First-principles data

- tetragonal F1 Mg1 Sb1 Sr1 (space group P4/nmm, #129), Li dopant on a Mg site (Li_Mg), in the growth that favours it most: r²SCAN with HSE06 band edges formation energy for E_F in the middle of the band gap -0.06 eV
- trigonal Ag2 Ba1 Mg1 O8 V2 (space group P-3, #147), Ba vacancy (Vac_Ba), in equilibrium with the phases into which the crystal would decompose: r²SCAN with HSE06 band edges (remark: further charges may be stable) formation energy for E_F in the middle of the band gap -0.09 eV
- grossular (Ca3Al2Si3O12), Li dopant on a Ca site (Li_Ca), in the growth that favours it most: r²SCAN with HSE06 band edges (remark: further charges may be stable) formation energy for E_F in the middle of the band gap -0.07 eV
- 2H-molybdenum disulfide (space group P6_3/mmc, #194), Ni dopant on a Mo site (Ni_Mo), in the growth that favours it most: r²SCAN+rVV10 with HSE06 band edges (remark: The perfect crystal gains by a distortion that a defect or a carrier set off in another calculation, so it is probably unstable at 0 K, and these numbers are for the undistorted form) formation energy for E_F in the middle of the band gap 2.97 eV
- orthorhombic S2 Sr3 Te1 (space group Immm, #71), Li dopant on a Sr site (Li_Sr), site 2a at 0 0 0, in the growth that favours it most: r²SCAN+rVV10 with HSE06 band edges (remark: further charges may be stable) formation energy for E_F in the middle of the band gap 0.28 eV
- orthorhombic Hg1 P2 (space group Pna2_1, #33), Se dopant on a P site (Se_P), site 4a at 0.01 0.73 0.15, in the growth that favours it most: r²SCAN with HSE06 band edges formation energy for E_F in the middle of the band gap 0.90 eV
- SrThBr6 (space group Pmma), interstitial H, in the growth that favours it most: r²SCAN+rVV10 with HSE06 band edges formation energy for E_F in the middle of the band gap 1.58 eV
- orthorhombic S4 Sr1 Y2 (space group Pnma, #62), N dopant on a S site (N_S), site 4c at 0.48 0.25 0.28, in the growth that favours it most: r²SCAN with HSE06 band edges formation energy for E_F in the middle of the band gap 1.55 eV
- monoclinic Ag2 Ga2 S3 Te1 (space group C2, #5), F dopant on a S site (F_S), site 4c at 0.25 0.71 0.7, in the growth that favours it most: r²SCAN with HSE06 band edges formation energy for E_F in the middle of the band gap 0.99 eV
- orthorhombic Ag2 Ca1 Se4 Si1 (space group I222, #23), F dopant on a Se site (F_Se), in the growth that favours it most: r²SCAN+rVV10 with HSE06 band edges formation energy for E_F in the middle of the band gap 1.46 eV
- SrMgP3O2N5 (space group P21/c), Mg vacancy, in the growth that favours it most: r²SCAN with HSE06 band edges (remark: further charges may be stable) formation energy for E_F in the middle of the band gap 1.42 eV
- monoclinic Al1 Ca3 N3 (space group P2_1/c, #14), Fe dopant on an Al site (Fe_Al), in the growth that favours it most: r²SCAN with HSE06 band edges formation energy for E_F in the middle of the band gap 0.89 eV